DFT results

fourth transition state in the aqueous cleavage of the Ge-N bond of GeF3-NH2 (a cluster model of the oxidised surface of a nitride of Ge) by HF, 3 further explicit waters, etchant at 1 mol/L, associative path; at this point: Ge-N breaks and 3 H transfers / B3LYP-D4/C-PCM / Ge–N distance to the leaving group 2.892 Å / imaginary frequency magnitude 147 cm⁻¹
the gas-phase ligand exchange GeH4 + Al(N(CH3)2)3 → GeH3N(CH3)2 + AlH(N(CH3)2)2 / ωB97X-D3(BJ) / Ge-N bond length in the first product (bond formed by the reaction) 1.84 Å / Mayer's bond order for the new germanium-nitrogen bond in the first-listed product 1.00 / Hirshfeld charge of Ge in the first product 0.33 e / r_Al–H (new bond in product 2) 1.58 Å / Mayer bond order (MBO) of the newly formed Al–H bond in the second product 0.98 / partial atomic charge of aluminum in the second product (Hirshfeld method) 0.53 e